DFT results

Formula  Symmetry  Case  Method  Result
Sc₃CF₃  R3̄, #148  2D sheet, 2-layer  rVV10  density of states within about 0.2 eV of the Fermi energy 0.462 states/eV per atom
VSnS2Se2  P2/m  sheet, 1 layer  rev-vdW-DF2  density of states within about 0.2 eV of the Fermi energy 0.552 states/eV per atom; spin polarization near the Fermi level 58.40 %; largest on-site spin moment 0.939 μ_B